DFT results

At the rev-vdW-DF2 level, atomic Cl adsorbed on Al/Rh-terminated RhAl(110) precovered with 7.9 CH per nm² (1.01 nm² cell) (remark: the surface itself rearranges; the search may have missed a lower arrangement of the layer) shows an adsorbate net charge from Bader charge analysis of -0.82 e, a work function change upon adsorption, ΔΦ of 0.74 eV and a highest unscaled harmonic adsorbate frequency ω_max of 299 1/cm.
According to rev-vdW-DF2, CHCHCHCHC on Pt(111) has an adsorbate net charge from Bader charge analysis of -0.16 e, a work-function difference between the surface with and without the adsorbate, one adsorbate per 1.29 nm² of -0.89 eV and a highest unscaled harmonic adsorbate frequency ω_max of 3070 1/cm.
According to rev-vdW-DF2, Ru(acac)2 adsorbed on Al-terminated RuAl(100) precovered with 7.4 Al per nm² (1.61 nm² cell, acac: acetylacetonate) has an adsorbate net charge from Bader charge analysis of -6.39 e, a work function change upon adsorption, ΔΦ of -0.40 eV and a highest unscaled harmonic adsorbate frequency ω_max of 3058 1/cm.
According to rev-vdW-DF2, O3 adsorbed on the (211) face of iridium with an existing adlayer of 1.6 EtCp/nm² (1.82 nm² cell) (remark: includes a transfer of charge that depends on the cell, and is probably overstated; an adsorbed state may be short-lived; only a state on top of the layer, and a chemisorbed one may have been missed; it may split as it lands) has an adsorbate net charge from Bader charge analysis of -0.52 e, a work function change upon adsorption, ΔΦ of 0.75 eV and a highest unscaled harmonic adsorbate frequency ω_max of 1023 1/cm.